1. TaZr2C2 (#194): PET-OMat-S (machine-learned potential) (remark: without LO-TO splitting) highest zone-center phonon frequency 613 cm⁻¹
2. Cd3Hg3S2Te4 (#156): PET-OMat-S (machine-learned potential) volume 33 Å³ per atom